First-principles data

orthorhombic ordered Sn0.5Ge0.5 in Imm2, orthorhombic, -2% uniaxial strain along [010] / GFN1-xTB (tight binding) / volume 28.2 Å³ per atom
rhombohedral PbAl2ZrO6 in R32, rhombohedral / HSE06@PBE / calculated band gap 3.73 eV
orthorhombic ordered CsAuBr2.5Cl0.5 in Fmm2, orthorhombic / PBE+D3(BJ) / calculated band gap 0.73 eV
trigonal Al3PAs2 in P3m1, trigonal / LDA / hole mass (harmonic mean over directions) 0.273 m_e / shear modulus (Hill average) 44.90 GPa / Young's modulus (Hill average) 113.2 GPa / elastic constant C11 147.4 GPa / elastic constant C12 49.23 GPa
cubic LiAg2Sn in Pm-3m, cubic / LAK (remark: doubtful: it includes the strain energy of another functional's geometry) / energy relative to the Fm-3m order 67.33 meV/atom
monoclinic In6AlSb2As5 in Cm, monoclinic / r²SCAN / mean distance from the Sb site to its 4 nearest neighbours 2.789 Å
orthorhombic Ga3PNSb in Imm2, orthorhombic / PBE / formation energy -0.03 eV per atom
orthorhombic TiCu in Amm2, orthorhombic, -3% uniaxial strain along [100] / r²SCAN / lattice constant a 4.291 Å / lattice constant b 2.788 Å / lattice constant c 14.23 Å / density 6.520 g/cm³ / mean distance to the nearest neighbour 2.607 Å / shortest distance from Cu to its first shell of neighbours 2.521 Å [measured: unstrained TiCu (amorphous): density 6.25 g/cm³]
monoclinic In2GaYN4 in Pm, monoclinic, at 3 GPa / HSE06@PBE / calculated band gap 1.74 eV
HfSnS4, freestanding sheet / PBE / formation energy -0.93 eV per atom
W3MoS8 in Pmm2, +0.8% biaxial strain in the (010) plane / PBE+D3(BJ) (remark: doubtful) / mean electron effective mass 0.63 electron masses
orthorhombic GeSiCSn in Pmm2, orthorhombic, at 15 GPa / PBEsol / longest distance from C to its first shell of neighbours 1.833 Å / change in volume -12.15 %
orthorhombic Na2ZnBr4 in Pnma, orthorhombic, -1.5% biaxial strain in the (001) plane / r²SCAN / energy relative to the unstrained cell 1.378 meV/atom / mean in-plane stress, positive in tension -0.394 GPa
hexagonal PtMoS4 in P-6m2, hexagonal / GFN1-xTB (tight binding) (remark: doubtful: it relaxed to a cell whose proportions differ from the given one's by over 8%) / volume 17.1 Å³ per atom
Rb2PbO2 in P212121 / PBEsol / transverse speed of sound in a polycrystal 1.493 km/s / elastic Debye temperature 169.5 K
monoclinic RuFeTe2Se2 in P2/m, monoclinic, +1.5% biaxial strain in the (100) plane / PET-OMat-S (machine-learned potential) (remark: without LO-TO splitting) / highest zone-center phonon frequency 276 cm⁻¹